DFT results

NpSe (Fm-3m)
functional: DFT-LDA
total magnetic moment per atom: 2.00 Bohr magnetons per atom

(110) Al₅Fe₄Ir surface (P4/mmm), 6.1 Å film
functional: HISS
total magnetic moment per atom: 0.99 Bohr magnetons per atom

CrFI₃Tl₂ (Immm)
functional: HSE
total magnetic moment per atom: 0.57 Bohr magnetons per atom

Al₄GdGe₂Pt (C2/m)
functional: HISS
total magnetic moment per atom: 0.88 Bohr magnetons per atom

B₈OsPu₂Ru (Amm2)
functional: PBEsol+SOC
remark: not the ground state
total magnetic moment per atom: 0.64 Bohr magnetons per atom

CmPd3, (111) film, about 7 Å thick, with Zr for the outermost Cm
functional: GGA-PBEsol
total magnetic moment per atom: 0.58 Bohr magnetons per atom

MnSe2O5 (C2/c)
functional: HSE
total magnetic moment per atom: 0.62 Bohr magnetons per atom

CoFe₂Pt (I4̄m2)
functional: BEEF-vdW
total magnetic moment per atom: 1.84 Bohr magnetons per atom